DFT results

Task: estimate the r2SCAN+rVV10 on r2SCAN geometries result for the recoil ejection of H2O from the surface of fluorinated monoclinic HfO2(001), with 7.6 bridging F per nm², then modified (added HF: 5.7 per nm²) (kick along the outward normal to the group H2O as a whole, which has 1 O-Hf bond to the surface and whose O lies 0.31 Å below the highest atom, 1.06 nm² cell at 0 K) (remark: not checked against measurements).
Answer: frozen-atom removal energy (to take neutral H2O far away with every atom frozen) 1.93 eV